Computed values

With ωB97M-V//r2SCAN+rVV10, we obtain for H2O2 adsorbed on hydroxylated monoclinic HfO2(-111), with 2.3 terminal OH and 2.3 bridging OH per nm² (coverage 0.76 per nm², intact) (remark: not checked against measurements) an adsorption energy (negative if bound) of -1.54 eV.
Calculations on MoOCl4(ads) on NH-precovered Mo(110) with a NH areal density of 10.7 × 10^14 cm⁻² (1.12 nm² surface supercell) with optB88-vdW//rev-vdW-DF2 (remark: the same calculation in rev-vdW-DF2 missed its lab check on clean surfaces; the layer rearranges into a higher form than its reference, and a lower one may exist) yield an adsorption energy E_ads (negative = bound) of -3.45 eV.
With ωB97M-V//r2SCAN+rVV10, we obtain for HNEtMe adsorbed on bare Ge(100), with buckled dimers (p(2×2)) (0.78 intact molecules per nm²) (remark: the same calculation in r2SCAN+rVV10 missed its lab check) an adsorption energy (negative if bound) of -1.77 eV.
With RPA@PBEsol//r2SCAN+rVV10, we obtain for NH3 adsorbed on bare β-Si3N4(10-10) (coverage 0.76 per nm², intact) (remark: not checked against measurements) an adsorption energy (negative if bound) of -2.06 eV.
With ωB97M-V//r2SCAN+rVV10, we obtain for ClF3/α-cristobalite SiO2(101), surface groups: 2.4 OSiMe3 nm⁻² + 2.4 OH nm⁻² (0.61 intact molecules per nm²) (remark: not checked against measurements; distant slab atoms move, so it may depend on the cell's size; one of several forms of this termination; at best metastable, as a reacted form is lower in r2SCAN+rVV10) an adsorption energy (negative if bound) of -0.60 eV.
With RPBE, we obtain for atomic H adsorbed on bare θ-TaN(0001), ending in Ta (at an adsorbate coverage of 1.12 per square nanometre) (remark: the same calculation in r2SCAN+rVV10 missed its lab check; the surface is metastable, as it has a lower form) an adsorption energy (negative if bound) of -3.48 eV and an E(adsorbate/surface) − E(surface) − ½E(H2) of -1.19 eV.
With RPBE-D3//r2SCAN+rVV10, we obtain for InCl3 adsorbed on hydroxylated wurtzite ZnO(10-10), with 3.0 terminal OH, 3.0 bridging OH and 3.0 H2O per nm² (0.75 intact molecules per nm²) (remark: not checked against measurements; counts from the monomer, though the vapour can be largely dimers; a bond of the surface opens) an adsorption energy (negative if bound) of -1.69 eV.
With RPBE//rev-vdW-DF2, we obtain for CH3F adsorbed on Si-terminated C49-TiSi2(021) (axes a < c < b) (remark: the same calculation in rev-vdW-DF2 missed its lab check) an adsorption energy E_ads (negative = bound) of 0.05 eV and a formation energy w.r.t. CH4(g) + HF(g) + H2(g) of 1.25 eV.
With RPA+rSE@PBEsol//r2SCAN+rVV10, we obtain for BCl3 on an a-Al2O3 surface with an OH density of 7.2 nm⁻² (0.90 intact molecules per nm²) (remark: not checked against measurements; one small patch, and a learned potential made the glass; the surface is metastable, as it has a lower form; a bond of the surface opens) an adsorption energy (negative if bound) of -1.75 eV.
With rev-vdW-DF2//r2SCAN+rVV10, we obtain for GaMe3 adsorbed on a free monolayer of WSe2 (0.66 intact molecules per nm²) (remark: not checked against measurements) an adsorption energy (negative if bound) of -0.45 eV.
With ωB97M-V//r2SCAN+rVV10, we obtain for atomic S adsorbed on Si(111), with one H on each top Si atom (coverage 0.87 per nm²) (remark: not checked against measurements; at best metastable, as a reacted form is lower in r2SCAN+rVV10; a bond of the surface opens) an adsorption energy (negative if bound) of -3.03 eV.
With rev-vdW-DF2//r2SCAN+rVV10, we obtain for CO on unpassivated InP(110) (0.68 intact molecules per nm²) (remark: the same calculation in r2SCAN+rVV10 missed its lab check) an adsorption energy (negative if bound) of -0.32 eV.
Calculations on the SiH2Cl2 + bare rutile TiO2(110) system (0.87 intact molecules per nm²) with HSE06-D3//r2SCAN+rVV10 (remark: not checked against measurements; depends on the slab's thickness; at best metastable, as a reacted form is lower in r2SCAN+rVV10) yield an adsorption energy (negative if bound) of -0.99 eV.
Calculations on MoF6 on tetragonal MoSi2(112) with Si termination with RPBE//rev-vdW-DF2 (remark: the same calculation in rev-vdW-DF2 missed its lab check) yield an adsorption energy E_ads (negative = bound) of -1.92 eV and a formation energy relative to Mo(s), HF(g) and H2(g) of -3.06 eV.
Calculations on Al(CH3CH(CH2)CH3)3 adsorbed on Al-terminated θ-CuAl2(001) precovered with 1.6 acac per nm² (1.83 nm² cell, acac: acetylacetonate) with r2SCAN+rVV10//rev-vdW-DF2 (remark: the same calculation in rev-vdW-DF2 missed its lab check on clean surfaces) yield an adsorption energy E_ads (negative = bound) of -1.22 eV.
With optB88-vdW//rev-vdW-DF2, we obtain for O2 adsorbed on Ru(0001) precovered with 1.3 (EtCp) per nm² (1.59 nm² cell) (remark: the same calculation in rev-vdW-DF2 missed its lab check on clean surfaces; an adsorbed state may be short-lived; only a state on top of the layer, and a chemisorbed one may have been missed) an adsorption energy E_ads (negative = bound) of -0.23 eV.